Relaxed structures from a DFT study of the step SiCl4 → SiCl3* + Cl* on bare Ru(0001)

They can include metastable forms, forms that only their symmetry keeps from distorting, and reference structures, such as a clean host or a free molecule. Many lattices were held, and may come from another functional. Learned potentials proposed many of the starting structures, and made any amorphous part.

A slab (4 Cl, 64 Ru and 1 Si atoms), relaxed in r2SCAN+rVV10 with the first 32 atoms held:
69
Lattice="10.788 0 0 -5.394 9.3427 0 0 0 20" pbc="T T F"
Ru 0 1.557 4.75
Ru 2.697 1.557 4.75
Ru 5.394 1.557 4.75
Ru 8.091 1.557 4.75
Ru -1.348 3.893 4.75
Ru 1.348 3.893 4.75
Ru 4.045 3.893 4.75
Ru 6.743 3.893 4.75
Ru -2.697 6.228 4.75
Ru 0 6.228 4.75
Ru 2.697 6.228 4.75
Ru 5.394 6.228 4.75
Ru -4.045 8.564 4.75
Ru -1.348 8.564 4.75
Ru 1.348 8.564 4.75
Ru 4.045 8.564 4.75
Ru 1.348 0.779 6.876
Ru 4.045 0.779 6.876
Ru 6.743 0.779 6.876
Ru 9.44 0.779 6.876
Ru 0 3.114 6.876
Ru 2.697 3.114 6.876
Ru 5.394 3.114 6.876
Ru 8.091 3.114 6.876
Ru -1.348 5.45 6.876
Ru 1.348 5.45 6.876
Ru 4.045 5.45 6.876
Ru 6.743 5.45 6.876
Ru -2.697 7.786 6.876
Ru 0 7.786 6.876
Ru 2.697 7.786 6.876
Ru 5.394 7.786 6.876
Ru 5.403 1.541 8.973
Ru 0.004 1.557 9
Ru 2.711 1.555 9.004
Ru 8.096 1.551 8.995
Ru -1.336 3.884 9.011
Ru 1.354 3.881 9.016
Ru 4.049 3.891 9.009
Ru 6.756 3.895 8.973
Ru -2.686 6.229 9.008
Ru 0.004 6.22 9.003
Ru 2.71 6.223 9.003
Ru 5.402 6.222 8.998
Ru -4.04 8.559 9.012
Ru -1.35 8.561 9.007
Ru 1.359 8.565 9.007
Ru 4.055 8.565 9.001
Ru 1.346 0.752 11.039
Ru 4.049 0.758 11.036
Ru 6.752 0.814 11.042
Ru 9.447 0.791 11.048
Ru -0.035 3.102 11.044
Ru 8.094 3.113 11.045
Ru -1.374 5.42 11.047
Ru 6.78 5.458 11.038
Ru -2.709 7.788 11.043
Ru 5.42 7.806 11.038
Ru 2.672 3.08 11.089
Ru 5.417 3.095 11.075
Ru 1.324 5.464 11.051
Ru 4.08 5.482 11.085
Ru 0.004 7.788 11.062
Ru 2.685 7.799 11.053
Cl 1.312 7.022 12.99
Si 4.753 3.478 13.233
Cl 2.692 2.877 13.605
Cl 4.412 5.595 13.598
Cl 5.683 2.885 14.969

A slab (4 Cl, 64 Ru and 1 Si atoms), relaxed in rev-vdW-DF2 with the first 32 atoms held:
69
Lattice="10.788 0 0 -5.394 9.3427 0 0 0 20" pbc="T T F"
Ru 0 1.557 4.75
Ru 2.697 1.557 4.75
Ru 5.394 1.557 4.75
Ru 8.091 1.557 4.75
Ru -1.348 3.893 4.75
Ru 1.348 3.893 4.75
Ru 4.045 3.893 4.75
Ru 6.743 3.893 4.75
Ru -2.697 6.228 4.75
Ru 0 6.228 4.75
Ru 2.697 6.228 4.75
Ru 5.394 6.228 4.75
Ru -4.045 8.564 4.75
Ru -1.348 8.564 4.75
Ru 1.348 8.564 4.75
Ru 4.045 8.564 4.75
Ru 1.348 0.779 6.876
Ru 4.045 0.779 6.876
Ru 6.743 0.779 6.876
Ru 9.44 0.779 6.876
Ru 0 3.114 6.876
Ru 2.697 3.114 6.876
Ru 5.394 3.114 6.876
Ru 8.091 3.114 6.876
Ru -1.348 5.45 6.876
Ru 1.348 5.45 6.876
Ru 4.045 5.45 6.876
Ru 6.743 5.45 6.876
Ru -2.697 7.786 6.876
Ru 0 7.786 6.876
Ru 2.697 7.786 6.876
Ru 5.394 7.786 6.876
Ru 5.402 1.541 8.979
Ru 0.003 1.557 9.005
Ru 2.71 1.556 9.011
Ru 8.094 1.551 9
Ru -1.337 3.886 9.015
Ru 1.353 3.884 9.021
Ru 4.047 3.893 9.015
Ru 6.755 3.896 8.98
Ru -2.688 6.228 9.012
Ru 0.003 6.222 9.009
Ru 2.709 6.223 9.009
Ru 5.4 6.223 9.004
Ru -4.042 8.56 9.017
Ru -1.352 8.565 9.011
Ru 1.357 8.567 9.012
Ru 4.054 8.565 9.006
Ru 1.344 0.755 11.057
Ru 4.05 0.758 11.054
Ru 6.752 0.814 11.059
Ru 9.445 0.79 11.065
Ru -0.035 3.104 11.059
Ru 2.67 3.084 11.104
Ru 5.417 3.095 11.085
Ru 8.095 3.113 11.062
Ru -1.375 5.422 11.063
Ru 1.324 5.461 11.068
Ru 4.078 5.482 11.103
Ru 6.779 5.459 11.055
Ru -2.708 7.788 11.059
Ru -0.001 7.791 11.078
Ru 2.689 7.803 11.068
Ru 5.418 7.807 11.055
Cl 1.315 7.022 12.998
Si 4.766 3.468 13.258
Cl 2.673 2.885 13.612
Cl 4.414 5.611 13.606
Cl 5.68 2.879 15.022

A slab (4 Cl, 64 Ru and 1 Si atoms), relaxed in PBEsol with the first 32 atoms held:
69
Lattice="10.788 0 0 -5.394 9.3427 0 0 0 20" pbc="T T F"
Ru 0 1.557 4.75
Ru 2.697 1.557 4.75
Ru 5.394 1.557 4.75
Ru 8.091 1.557 4.75
Ru -1.348 3.893 4.75
Ru 1.348 3.893 4.75
Ru 4.045 3.893 4.75
Ru 6.743 3.893 4.75
Ru -2.697 6.228 4.75
Ru 0 6.228 4.75
Ru 2.697 6.228 4.75
Ru 5.394 6.228 4.75
Ru -4.045 8.564 4.75
Ru -1.348 8.564 4.75
Ru 1.348 8.564 4.75
Ru 4.045 8.564 4.75
Ru 1.348 0.779 6.876
Ru 4.045 0.779 6.876
Ru 6.743 0.779 6.876
Ru 9.44 0.779 6.876
Ru 0 3.114 6.876
Ru 2.697 3.114 6.876
Ru 5.394 3.114 6.876
Ru 8.091 3.114 6.876
Ru -1.348 5.45 6.876
Ru 1.348 5.45 6.876
Ru 4.045 5.45 6.876
Ru 6.743 5.45 6.876
Ru -2.697 7.786 6.876
Ru 0 7.786 6.876
Ru 2.697 7.786 6.876
Ru 5.394 7.786 6.876
Ru 5.401 1.539 8.956
Ru 0.003 1.558 8.981
Ru 2.71 1.556 8.986
Ru 8.095 1.551 8.975
Ru -1.336 3.885 8.989
Ru 1.354 3.883 8.996
Ru 4.048 3.892 8.991
Ru 6.757 3.897 8.956
Ru -2.687 6.229 8.988
Ru 0.002 6.221 8.982
Ru 2.711 6.222 8.983
Ru 5.401 6.223 8.981
Ru -4.041 8.559 8.991
Ru -1.351 8.563 8.986
Ru 1.358 8.567 8.986
Ru 4.055 8.565 8.982
Ru 1.345 0.752 11.004
Ru 4.049 0.758 11.005
Ru 6.752 0.816 11.008
Ru 9.446 0.792 11.012
Ru -0.037 3.103 11.007
Ru 5.419 3.093 11.032
Ru 8.097 3.113 11.009
Ru -1.377 5.419 11.01
Ru 1.322 5.469 11.018
Ru 6.78 5.46 11.005
Ru -2.71 7.789 11.007
Ru 0.004 7.789 11.026
Ru 2.682 7.8 11.019
Ru 5.421 7.807 11.003
Ru 2.671 3.081 11.058
Ru 4.081 5.483 11.057
Cl 1.316 7.023 12.901
Si 4.725 3.488 13.175
Cl 2.645 2.899 13.516
Cl 4.367 5.618 13.51
Cl 5.593 2.931 14.963
